Simulation summary

r2SCAN+D3(BJ) run on orthorhombic C2Ge3Si4Sn (space group Imm2, no. 44), (100) surface plane, 7.0-Å-thick slab finished: surface energy σ = 1.13 J m⁻²
HSE06 run on tetragonal O4TaY (space group I41md, no. 109), (110) surface plane, 4.9-Å-thick slab finished: surface energy σ = 0.69 J m⁻²
HSE06 run on double perovskite CoFeLa2O6 (space group R-3, no. 148), (11-20) surface plane, 5.4-Å-thick slab finished: surface energy σ = 0.95 J m⁻²
HSE06 run on hexagonal AsHfRh (space group P-62m, no. 189), (10-10) surface plane, 22.9-Å-thick slab (remark: doubtful: it includes the strain energy of another functional's geometry) finished: surface energy σ = 2.06 J m⁻²
PBEsol run on trigonal AuNiSbSn (space group P3m1, no. 156), (11-20) surface plane, 6.2-Å-thick slab finished: surface energy σ = 0.98 J m⁻²
HISS run on orthorhombic AgGaSr2 (space group Amm2, no. 38), (010) surface plane, 9.1-Å-thick slab (remark: doubtful: it includes the strain energy of another functional's geometry) finished: surface energy σ = 0.58 J m⁻²
HSE06 run on tetragonal MgNi4Sc5 (space group P4/mmm, no. 123), (110) surface plane, 8.9-Å-thick slab (remark: doubtful: it includes the strain energy of another functional's geometry) finished: surface energy σ = 1.26 J m⁻²
HSE06 run on tetragonal CoMnSn4 (space group I422, no. 97), (100) surface plane, 12.9-Å-thick slab (remark: doubtful: it includes the strain energy of another functional's geometry) finished: surface energy σ = 0.72 J m⁻²